Crystal; Symmetry; System; Functional; Result; experiment
SrO2; Cmcm; +1% biaxial strain in the (001) plane; r2SCAN; "E_strain 1.433 meV/atom; ⟨σ∥⟩ (tension positive) 1.270 GPa"; -
BaSrCuZn; R3m; -; r2SCAN; "DOS within ~0.2 eV of EF 0.832 states/eV per atom; orientationally averaged unscreened plasma frequency 3.631 eV; Drude plasma frequency for light polarized in the basal plane 3.805 eV; c-axis unscreened plasma energy 3.254 eV; direction-averaged ρλ 18.45 10⁻¹⁶ Ω m²; ab-plane ρ × λ 16.88 10⁻¹⁶ Ω m²"; -
L21 MnCo2Ge; -; at 2.5 GPa; optB88-vdW+SOC; "DOS within ~0.2 eV of EF 0.303 states/eV per atom; largest on-site spin moment 2.984 μ_B; maximum absolute m_orb over all atomic sites 0.029 μ_B"; MnCo2Ge (Fm-3m) at ambient pressure: ordered moment = 3.61 μB (for Mn, spin moment, neutron scattering)
In2SSe2; #9; -; r2SCAN; frequency of the highest optical mode at Γ in the computed cell 346.9 cm^-1; -